r2SCAN gives Ti4MnFe3 (P4/mmm) an electrons per atom (filled shells, Ti 3d) of 2.9, a band centre from the Fermi level (filled shells, Ti 3d) of -2.15 eV, an electrons per atom (filled shells, Mn 3d) of 6.0, a band centre from the Fermi level (filled shells, Mn 3d) of -1.71 eV, an electrons per atom (filled shells, Fe 3d) of 7.0 and a band centre from the Fermi level (filled shells, Fe 3d) of -1.86 eV.